First-principles data

- Ga_Ni substitutional defect in amorphous Ni60Nb40, averaged over sites: PBEsol on r2SCAN geometries (remark: not checked against measurements; a learned potential made the glass; only 2 sites gave a value) E_sub with μ_Ga and μ_Ni set to the bulk elements -0.11 eV
- H in place of one Al atom 5.5 Å below the Al-terminated γ-TiAl(110) surface, indices of the four-atom cell, H sits at the side of the vacancy, whose formation is included: BEEF-vdW on rescaled rev-vdW-DF2 geometries (remark: the same calculation in rev-vdW-DF2 missed its lab check on pure metals) E_sub(H_Al), references ½ H2 gas and solid Al 2.24 eV
- Ir_Co defect 0.9 Å beneath the Co/Si-terminated (100) surface of CoSi: rev-vdW-DF2 (remark: this method missed its lab check on pure metals; the clean slab may be magnetic) reaction energy for substituting Ir for Co, consuming solid Ir and forming ferromagnetic solid Co -0.20 eV
- substitutional Zn impurity at a lattice site 0.3 Å beneath the (10-11) surface of Ru: rev-vdW-DF2 (remark: this method missed its lab check on pure metals) substitution energy E_sub (Zn on the Ru site, elemental solid reference states) -0.71 eV, solute segregation energy (zero at the corresponding site 4.4 Å deep, negative where this site is more stable) -1.21 eV
- single Pd_Si defect 1.5 Å beneath the Si-terminated IrSi(011) surface, lattice parameters b < a < c: RPBE on rescaled rev-vdW-DF2 geometries (remark: the same calculation in rev-vdW-DF2 missed its lab check on pure metals; a whole plane shifted sideways, so it may depend on the slab's size) substitution energy E_sub (Pd on the Si site, elemental solid reference states) 2.59 eV
- scandium replacing one silicon atom 4.5 Å beneath the tetragonal MoSi2(110) surface terminated by molybdenum and silicon: rev-vdW-DF2 (remark: this method missed its lab check on pure metals) substitution energy E_sub (Sc on the Si site, elemental solid reference states) 1.06 eV
- one Zr atom in Cu(111) (substitutional site, top surface layer): r2SCAN+rVV10 on rescaled rev-vdW-DF2 geometries (remark: the same calculation in rev-vdW-DF2 missed its lab check on pure metals) substitution energy E_sub (Zr on the Cu site, elemental solid reference states) 0.20 eV, solute segregation energy (zero at the corresponding site 4.1 Å deep, negative where this site is more stable) -0.51 eV
- Zr_Al defect 2.1 Å beneath the Al/Co-terminated (110) surface of CoAl: rev-vdW-DF2 (remark: this method missed its lab check on pure metals) substitution energy E_sub (Zr on the Al site, elemental solid reference states) 0.59 eV, solute segregation energy (zero at the corresponding site 4.1 Å deep, negative where this site is more stable) -0.28 eV
- single Zr_Si defect 0.4 Å beneath the Si-terminated TaSi2(10-12) surface: BEEF-vdW on rescaled rev-vdW-DF2 geometries (remark: the same calculation in rev-vdW-DF2 missed its lab check on pure metals) substitution energy E_sub (Zr on the Si site, elemental solid reference states) 0.55 eV, solute segregation energy (zero at the corresponding site 4.2 Å deep, negative where this site is more stable) -1.28 eV
- substitutional In on the Ti site 4.2 Å below the Si-terminated C49-TiSi2(021) surface, a < c < b setting: BEEF-vdW on rescaled rev-vdW-DF2 geometries (remark: the same calculation in rev-vdW-DF2 missed its lab check on pure metals; the real surface would probably be partly covered by its own adatoms) E_form(In_Ti) with respect to InH3(g) − 3/2 H2(g) and solid Ti 3.34 eV
- Ge on Cu's site in amorphous Cu50Ta50, mean over sites: RPBE on r2SCAN geometries (remark: not checked against measurements; a learned potential made the glass; only 2 sites gave a value) E_sub with μ_Ge and μ_Cu set to the bulk elements -0.59 eV
- S_Ta in ε-TaN(10-11) (N termination, site depth 0.6 Å), relaxed S position: off-site: BEEF-vdW on rescaled rev-vdW-DF2 geometries (remark: the same calculation in rev-vdW-DF2 missed its lab check on pure metals; metastable, as the impurity lies over 1 eV lower away from the site) substitutional formation energy E_f (μ_S from gaseous H2S minus H2, μ_Ta from bulk solid Ta) 0.74 eV
- H_Al defect in the topmost plane of the Al-terminated (100) surface of NiAl, H against the vacancy wall, formation of the vacancy counted: RPBE on rescaled rev-vdW-DF2 geometries (remark: the same calculation in rev-vdW-DF2 missed its lab check on pure metals; the clean slab may be magnetic; metastable, as the impurity lies lower away from the site) E_sub(H_Al), references ½ H2 gas and solid Al 0.84 eV